DFT results

- CaZrTi2O7 in P-1: HSE06 theoretical E_gap 4.72 eV
- lanthanum yttrium scandium oxide (La3YSc4O12) in No. 6: r2SCAN (remark: without LO-TO splitting) highest-frequency Γ mode without LO–TO splitting 668 cm^-1